First-principles data

According to PBE0-D3(BJ), the gas-phase reaction HfCl(OMe)3 → Hf(OMe)3 + Cl (remark: not checked against measurements) has a reaction entropy change at 298 K, 1 bar of 151 J/(mol K).

At the ωB97X-D3(BJ) level, the protonolysis reaction ZrCl4 + CH3C(O)OH → Zr(CH3C(O)O)Cl3 + HCl in the gas phase shows a ΔSr(T = 298 K, P = 1 bar) of -10.6 J/(mol K) and a ΣZPE(products) − ΣZPE(reactants) of -12.8 kJ/mol.

According to ωB97X-D3(BJ), the gas-phase oxidative addition CuCp + H2O → CuHCp(OH) has a ΔSr(T = 298 K, P = 1 bar) of -128.1 J/(mol K) and a ΣZPE(products) − ΣZPE(reactants) of -0.1 kJ/mol.

According to ωB97X-D3(BJ), the formation of PtH(GeH3)(CH3)2(CO) from Pt(CH3)2(CO) and GeH4 by gas-phase oxidative addition (remark: a species has a lower, rearranged form; the bond is only partly broken in the product) has a ΔSr(T = 298 K, P = 1 bar) of -141.7 J/(mol K) and a ΣZPE(products) − ΣZPE(reactants) of 9.3 kJ/mol.

According to ωB97X-D3(BJ), the protonolysis reaction MoF6 + CH3C(O)OH → Mo(CH3C(O)O)F5 + HF in the gas phase has a ΔSr(T = 298 K, P = 1 bar) of -1.8 J/(mol K) and a ΣZPE(products) − ΣZPE(reactants) of -9.2 kJ/mol.

At the ωB97X-D3(BJ) level, the gas-phase protolysis Pt(acac)2 + CH3CH(CH3)OH → Pt(CH3CH(CH3)O)(acac) + Hacac (Hacac: acetylacetone (enol), acac: acetylacetonate) (remark: a species has a lower, rearranged form) shows a ΔSr(T = 298 K, P = 1 bar) of 19.0 J/(mol K) and a ΣZPE(products) − ΣZPE(reactants) of -4.1 kJ/mol.

According to ωB97X-D3(BJ), the gas-phase oxidative addition Cu(hfac) + HI → CuH(hfac)I (hfac: hexafluoroacetylacetonate) (remark: a species has a lower, rearranged form; a species is a high-lying triplet, not what would really form) has a ΔSr(T = 298 K, P = 1 bar) of -114.1 J/(mol K) and a ΣZPE(products) − ΣZPE(reactants) of 0.6 kJ/mol.

At the ωB97X-D3(BJ) level, the gas-phase silylation IrCl3 + SiHCl3 → Ir(SiCl3)Cl2 + HCl shows a ΔSr(T = 298 K, P = 1 bar) of -27.1 J/(mol K) and a ΣZPE(products) − ΣZPE(reactants) of -5.5 kJ/mol.